When the oxygen vacancy (V_O) with adjacent aluminum-for-hafnium substitution (2 Al for 2 Hf) near the interface of amorphous SiO2 with amorphous HfO2 (1.2 Å into the amorphous HfO2 from interface 1) is calculated with HISS (remark: one site in one model; one charge is only metastable; the glass itself may hold the carrier; a nearby site is lower; a lower state of another sort isn't counted; includes a wider rearrangement of the stack; the same calculation in HSE06 missed its lab check), the transition level above valence band of amorphous HfO2 (0/-1) is 6.82 eV.